Computed values

Crystal; Symmetry; System; Theory; Remark; Indium-115 quadrupole coupling constant eQV_zz/h [MHz]; Spin density integrated over the atom's Voronoi cell [electrons]
monoclinic ZnGaInO₄; P2/m, No. 10; tungsten-vacancy pair (W(In)–V(Zn)), Ga and Zn ordered in rows, charge 0, spin 1/2, on the In site with 6 O at a mean 2.19 Å, about C1 symmetry, nucleus: In with 6 O at 2.15 to 2.23 Å, 3.34 Å from the atom with the most spin; r2SCAN on HSE06 geometries; sensitive to the k-mesh; 199; 0.019
bixbyite In2O3; Ia-3; Mg on In's site next to Sn on In's site, charge +1, spin 1/2, on the In site with 6 O at a mean 2.18 Å and the In site with 6 O at a mean 2.19 Å, about C1 symmetry, nucleus: In with 6 O at 2.11 to 2.29 Å, 2.29 Å from the atom with the most spin; PBEsol on HSE06 geometries; -; 155; -0.004